DFT results

r²SCAN+SOC predicts that Hf2Zr2C3 (001) in P-1, triclinic (5.6 Å slab) has an E_vac − EF of 3.0 eV.
hybrid DFT (HSE06) predicts that the (001) surface of NbVSi in Pnma (15.7 Å film) has an E_vac − EF of 4.1 eV.
DFT-LDA predicts that the (100) surface of ZrPd3 in I4/mmm (4.0 Å film) has an E_vac − EF of 4.7 eV.
DFT-LDA predicts that sodium nickel oxide (010) in Pmmn, orthorhombic (11.3 Å slab) has an E_vac − EF of 4.3 eV.